Simulation summary

When Zn4Au2Pt [#65] is calculated with r2SCAN meta-GGA, the absorption cross section per unit volume of a small sphere in water from 400 to 700 nm is 25 μm²/μm³ and the absorption cross section per unit volume of a small sphere in water from 700 to 1350 nm is 2.7 μm²/μm³. When Au2Pd2Sr3Ge4 [#71] is calculated with r2SCAN meta-GGA, the absorption cross section per unit volume of a small sphere in water from 400 to 700 nm is 25 μm²/μm³ and the absorption cross section per unit volume of a small sphere in water from 700 to 1350 nm is 10 μm²/μm³. We ran r²SCAN+rVV10 on Bi4Y5S [#87] and found that its absorption cross section per unit volume of a small sphere in water from 400 to 700 nm is 12 μm²/μm³ and its absorption cross section per unit volume of a small sphere in water from 700 to 1350 nm is 4.7 μm²/μm³. When Y2CTe [#166] is calculated with r2SCAN meta-GGA, the absorption cross section per unit volume of a small sphere in water from 400 to 700 nm is 12 μm²/μm³ and the absorption cross section per unit volume of a small sphere in water from 700 to 1350 nm is 3.4 μm²/μm³.